Simulation summary

With HSE12s, we obtain for InRh2V2 [I4/mmm, tetragonal] a V/N of 14.5 Å³/atom. With HSE06, we obtain for V7Pd9 [I4/mmm] (on the lattice of Mn7Pd9) a D(E) averaged from about 0.4 eV below to about 0.4 eV above EF of 0.832 states/eV per atom. Calculations on 2H-AlCuO2 (+1.5% (10-10) biaxial strain, out-of-plane dimension fixed) with r2SCAN+D4 yield a computed minimum direct energy gap of 2.865 eV. With HSE06+D3, we obtain for C16H24I4CuN2 [C2, monoclinic] an average I-site bond length (3 nearest neighbors) of 2.686 Å. In experiments on Sb2U (tetragonal, P4/nmm), the density is 10.04 g/cm³. With PBEsol, we obtain for Sb2U [Pnma, orthorhombic] a unit-cell edge length a of 7.419 Å, a b-axis length of 4.164 Å, a lattice parameter c of 10.10 Å, a density of 10.25 g/cm3, a mean nearest-neighbour (NN) spacing of 3.040 Å and a d_min(U–any atom) of 3.079 Å. With HSE12s, we obtain for MnCu2Zn [P4/mmm] a D(E) averaged from about 0.4 eV below to about 0.4 eV above EF of 0.252 states/eV per atom and a largest local magnetic moment (spin contribution) of 4.378 μ_B. With r2SCAN, we obtain for Hf3Sn [P63/mmc, hexagonal] a V/N of 21.5 Å³/atom. With r2SCAN, we obtain for In2Al2NP3 [P3m1] a density of 3.983 g/cm3, a mean nearest-neighbour (NN) spacing of 2.325 Å, a unit-cell edge length a of 3.835 Å and a lattice parameter c of 12.78 Å. With rev-vdW-DF2, we obtain for As2O2S [C2, monoclinic] (biaxially strained by +3% in the (001) plane) a computed band-gap energy of 2.33 eV. With LDA, we obtain for O2SSbZr4 [P-6m2, hexagonal] (+0.75% [0001]/[1-100] shear strain) a D(E) averaged from about 0.2 eV below to about 0.2 eV above EF of 0.507 states/eV per atom. Calculations on Au2CO3 [P21/m, monoclinic] with PBEsol yield an E_f of -0.50 eV/atom. Calculations on AtBr2I [Cmc21, orthorhombic] (4 GPa) with SOGGA11-X yield a computed band-gap energy of 2.61 eV. When unstrained In2S3 (β, I41/amd) is measured, the smallest direct gap is 2.03 eV (300 K, optical). With r2SCAN, we obtain for In2S3 [Cc, monoclinic] (uniaxially strained by -4.5% along [010], zero transverse strain) a computed minimum direct energy gap of 2.146 eV. With LDA, we obtain for CdCu7O8 [P3m1] a D(E) averaged from about 0.4 eV below to about 0.4 eV above EF of 1.043 states/eV per atom. With r2SCAN, we obtain for CoCu2S4Sn [Fmm2, orthorhombic] a largest local magnetic moment (spin contribution) of 2.190 μ_B. Calculations on Ag2GeHgS2Te2 [Fmm2, orthorhombic] with PET-OMat-S (machine-learned potential) yield a V/N of 28.5 Å³/atom.